crystal; symmetry; system; method; remark; result
intermediate of the gas-phase addition Mo((CH3)3CN)2Cl2 + BH3 → MoH(BH2NC(CH3)3)((CH3)3CN)Cl2; -; total spin 0, having both the existing and the new bonds; PW6B95-D3(BJ)//ωB97X-D3(BJ); not checked against measurements; H_rel (298 K, separated reactants as zero) -132.3 kJ/mol
bare (110) facet of InP; -; "band of the umbrella of CH3 bonded to N (mixed with the antisymmetric deformation of CH3 bonded to Si; 2 modes per cell) at the reacting site after the step SiMe3(NMe2) → SiMe3* + NMe2*, 1.5 nm² supercell"; DFT (PBEsol); the product may have lower forms; harmonic band position averaged over modes with intensities as weights 1367 cm-1
gas-phase dissociative electron attachment e⁻ + MoCl5(OSiMe3) → MoCl4(OSiMe3) + Cl⁻; -; -; r2SCAN-D4//ωB97X-D3(BJ); not checked against measurements; Eth (thermochemical, 0 K) -1.82 eV
otherwise clean Ge(001)-2×1; -; "reaction Si2H5* → SiH2* + SiH3* (decomposition of an adsorbed fragment; the group's SiH3 moves to a surface Ge atom that is three or more bonds from its site, and its Si atom bonds to a surface Ge atom that is two bonds from its site) at the two atoms of one dimer (Ge-Si2H5 and Ge-H), 2.56 nm² cell"; HSE06-D3(BJ)//r2SCAN+rVV10; "r2SCAN+rVV10 missed its lab check on barriers; a higher saddle may lie on the way; a lower path may exist; a state with two lone dangling bonds may have a lower, spin-polarized form; other bonds change too; the reference surface relaxed to a lower form"; "activation barrier 2.36 eV; Ea,rev 2.03 eV"
gas-phase metathesis (MeCp)PtMe₃ + TiCl₄ → (MeCp)PtMe₂Cl + Ti(CH₃)Cl₃; -; -; transition-state theory with Eckart tunneling on r2SCAN-D4//ωB97X-D3(BJ); not checked against measurements; "log10(k∞/cm³ molecule⁻¹ s⁻¹) at 100 °C -39.7; log10(k∞/cm³ molecule⁻¹ s⁻¹) at 200 °C -34.7; log10(k∞/cm³ molecule⁻¹ s⁻¹) at 300 °C -31.3; log10(k∞/cm³ molecule⁻¹ s⁻¹) at 400 °C -29.0"
oxygen interstitial near the heterointerface of an amorphous HfO₂ film on amorphous SiO₂; -; 2.1 Å into the amorphous HfO2 from interface 2, bonded to 1 Hf + 1 Si at charge 0, bonded to 2 Hf + 1 Si at charge -2, Fermi level at the VBM of amorphous HfO2, against O2 molecules; HISS; "one site in one model; the defect moves or rebonds away from this site; not checked against measurements"; defect formation energy E_f for q = 0 0.45 eV
hydroxylated hexagonal La₂O₃(0001) (10.0 OH/nm²); -; C atom (bonded to 3 H and C) of intact adsorbed acetic acid, adsorption density 0.83 nm⁻²; r2SCAN on r2SCAN+rVV10 geometries; "one of several forms of this termination; the surface is metastable, as it has a lower form; at best metastable, as a reacted form is lower; a bond of the surface opens; a little less sure, as it converged slowly"; "Q_Bader of C (final state, incl. core-hole charge) -1.08 e; adsorbate Bader electron gain in the core-hole state (overstates charge transfer) 0.18"
Ru(dmpd)2 adsorbed on Ru(10-15) precovered with 1.2 dmpd per nm²; -; 1.69 nm² cell, dmpd: 2,4-dimethylpentadienyl; rev-vdW-DF2; an adsorbed state may be short-lived; "net charge of the adsorbed species by Bader analysis -0.96 e; work function change upon adsorption, ΔΦ -0.30 eV; highest harmonic wavenumber of the adsorbate 3052 cm-1"
the aqueous cleavage of the Al-N bond of Al(OH)F(H2O)-NHAl(OH)2(H2O) (a cluster model of AlN) by OH⁻; -; 3 further explicit waters, etchant at 1 mol/L, hydrolysis; PBE0-D3(BJ)/SMD//B3LYP-D4; "this method missed its lab check; the metal has fewer neighbors than in many solids, so may react far more easily than its film; the metal may hold too few waters; ωB97M-V's barriers on metals are below measured ones; forms with a further bridge, which can be much lower, were left out"; "largest free energy barrier at 25 °C measured from the reactants or any preceding minimum 49.0 kJ/mol; log10 of the Eyring rate constant per bond (s⁻¹) at 25 °C and 1 M etchant 4.2"
H₃PO₄-aided aqueous reaction of water with the SiO₂ model cluster Si(OSiH₃)₂(OH)-OH that breaks the Si–O bond; -; explicit solvation by 3 further H2O, 1 mol dm⁻³ etchant, by an associative mechanism; ωB97M-V/C-PCM//B3LYP-D4; "this method missed its lab check; the change with temperature is unreliable"; "log10 of the Eyring rate constant per bond (s⁻¹) at 80 °C and 1 M etchant -0.9; log10 of the Eyring rate constant per bond (s⁻¹) at 160 °C and 1 M etchant -0.3"
amorphous 5:1:6 indium-gallium-zinc oxide; -; O atom (neighbours Zn at 1.98 Å (which has 4 O), In at 2.03 Å (6 O), In at 2.06 Å (5 O)), quenched, defect-free, sample ID 5, 1 eV broadening applied, energy calibrant: measured ZnO peak; LAK with a full core hole on r2SCAN geometries; "such values missed their lab check; a learned potential made the glass"; "onset energy of the oxygen K-edge NEXAFS spectrum at the 0.25 Mb level 530.74 eV; O K-edge XAS intensity-weighted average energy (IWAE, 528–548 eV) 538.58 eV; position of the 1st of 4 absorption peaks at the O K edge 533.4 eV; absorption peak position E_peak at the O K edge (peak 2 of 4) 536.5 eV; O K-edge absorption peak energy (3rd of 4 peaks) 538.5 eV; O K-edge XAS peak position (4th of 4 peaks) 547.5 eV"
SiH₃N(CH₃)₂ on N(CH₃)₂-covered, Si-terminated Mo₃Si(110) (N(CH₃)₂ coverage 3.7 nm⁻²); -; 1.35 nm² surface supercell; r2SCAN+rVV10//rev-vdW-DF2; "the same calculation in rev-vdW-DF2 missed its lab check on clean surfaces; the layer rearranges into a higher form than its reference, and a lower one may exist; the search may have missed a lower arrangement of the layer"; "adsorption energy E_ads (negative = bound) -1.54 eV; E_ads − E_ads(clean surface), positive if weaker 0.92 eV"
an O vacancy near the interface of SiO2 on relaxed Si0.25Ge0.75(001); -; 1.5 Å into the amorphous SiO2 from interface 1, at a site bonded to 2 Si, Fermi level at the VBM of Si0.25Ge0.75, against O2 molecules; hybrid DFT (HSE06); "one site in one model; not checked against measurements"; "defect formation energy E_f for q = +1 6.49 eV; defect formation energy E_f for q = 0 4.56 eV"
AlTi₂C; P6₃/mmc, no. 194; Mg diffusing by the vacancy mechanism, on the Al sublattice, in a pair with one Al vacancy; RPBE on r2SCAN geometries; not checked against measurements; solute–vacancy binding energy (positive = attractive) 0.02 eV
hydrogen interstitial near the heterointerface of an amorphous Al₂O₃ film on amorphous Si₃N₄; -; z = 0.5 Å into a-Al₂O₃ (z = 0 at interface 2), nearest bonded atoms 1 O at q = +1 and 2 Al at q = -1; HISS; "one site in one model; its depth differs with its charge; the same calculation in HSE06 missed its lab check"; E(+1/-1) − EV, with EV of amorphous Si₃N₄ 2.27 eV
amorphous indium zinc oxide with an atomic In:Zn ratio of 5:1; -; "In atom (bonded to 6 O; to 5 O without the defect; 3.90 Å from the defect) at an O vacancy holding one H (charge +1; as H on metal; the missing O was bonded to 4 In; nearest metals In at 2.0 Å, In at 2.4 Å, In at 2.4 Å, In at 2.9 Å and In at 3.4 Å)"; DFT (r2SCAN); "not checked against measurements; a learned potential made the glass; without the cell's charged background, about 0.2 eV higher per unit of positive charge; with the core hole its sign may differ"; "initial-state ΔBE(In 1s) vs. the In mean in the defect-free film -0.06 eV; initial-state indium 1s core-electron binding energy minus that of the same atom without the defect -0.08 eV"
HfZrO4; Pc; Cr on Hf's site, polar orthorhombic phase, Hf and Zr in alternate (001) planes, charge -2, spin 2, about C1 symmetry, nucleus: Hf with 7 O at 2.04 to 2.29 Å, 3.69 Å from the atom with the most spin; hybrid DFT (HSE06); "hardly checked against measurements for such a metal; the isotropic part lacks core polarization"; "isotropic hyperfine coupling constant of ¹⁷⁷Hf 0.87 MHz; axial part (A∥ − A_iso)/2 of the ¹⁷⁷Hf hyperfine tensor 0.08 MHz"
IGZO (InGaZnO₄); P2/m, no. 10; Li_Zn-Mg_Zn, Ga and Zn ordered in rows, charge +1, spin 1, about Cs symmetry, nucleus: Ga with 4 O at 1.84 to 1.87 Å, 2.67 Å from the atom with the most spin, mean of 2 alike; hybrid DFT (HSE06); the isotropic part lacks core polarization; "principal value of A(⁶⁹Ga) closest to zero -17.5 MHz; intermediate-magnitude principal value of the ⁶⁹Ga hyperfine tensor -18.1 MHz; largest-magnitude principal value of the ⁶⁹Ga hyperfine tensor -18.4 MHz"
SiHCl3 adsorbed on Si-terminated TaSi2(10-12) precovered with 7.9 CH3 per nm²; -; 1.53 nm² cell; RPBE//rev-vdW-DF2; "the same calculation in rev-vdW-DF2 missed its lab check on clean surfaces; the surface itself rearranges; the layer has a lower arrangement that the search missed"; adsorption energy E_ads (negative = bound) 0.13 eV
fcc silver; -; Zn_Ag-Vac_Ag, at the global minimum of its migration energy profile; DFT (r2SCAN); "a rival form or path lies close; the same calculation in PBEsol missed its lab check"; defect relaxation volume -8.9 Å^3
reaction MoCp(CO)2(NO)* → MoCp(CO)2* + NO* on Mo(110) precovered with 9.1 CO per nm²; -; 1.75 nm² surface supercell; harmonic transition-state theory on optB88-vdW//rev-vdW-DF2; "the same calculation in rev-vdW-DF2 missed its lab check on clean surfaces' barriers; an adsorbed state may be short-lived; the barrier may be too high, as the path starts above the reactants' lowest state; the saddle has no imaginary mode on a rigid slab; a lower path, on which other bonds change too, may exist; may be too fast, as any rise to the separated fragments isn't counted"; "log10 k_fwd (s⁻¹) at 200 °C -5.3; log10 k_fwd (s⁻¹) at 300 °C -2.0; log10 k_fwd (s⁻¹) at 400 °C 0.4"
polar orthorhombic (Pca21) HfO₂ with Nd on 6.25% of the cation sites and compensating vacancies on 1.56% of the O sites; -; (001) thin film under 0% biaxial strain, one quasirandom Hf₃₀Nd₂O₆₃ supercell; DFT (PBEsol); not checked against measurements; "a-axis lattice parameter 5.254 Å; lattice constant b 5.041 Å; lattice constant c 5.081 Å"
β-phase Si₃N₄(0001) with 6.0 OH and 6.0 NH per nm² and 5.3 HCl per nm² adsorbed on it; -; removal of one surface atom as NH3(g), surface unit cell of 1.50 nm²; RPBE//r2SCAN+rVV10; "not checked against measurements; a rebuilt layer, which a real surface needn't reach; an upper bound; the starting surface has a lower form"; energy required for removal at the least strongly held site found, any ligands being taken from the surface 1.70 eV
reaction Rh(CH2CHCH2)(CO)2* → Rh(CH2CCH2)(CO)2* + H* on Si-terminated MnP-type RhSi(011) (axes b < a < c) precovered with 7.6 CH3 per nm²; -; 1.58 nm² surface supercell; harmonic transition-state theory on r2SCAN+rVV10//rev-vdW-DF2; "the same calculation in rev-vdW-DF2 missed its lab check on clean surfaces' barriers; the layer rearranges into a higher form than its reference, and a lower one may exist; the barrier may be far too high, as the path may not begin at the reactant's lowest pose; the search may have missed a lower arrangement of the layer; the barrier may be too low, as DFT didn't follow the whole path; may be too fast, as any rise to the separated fragments isn't counted"; "log10 k_fwd (s⁻¹) at 200 °C -6.9; log10 k_fwd (s⁻¹) at 300 °C -3.1; log10 k_fwd (s⁻¹) at 400 °C -0.5"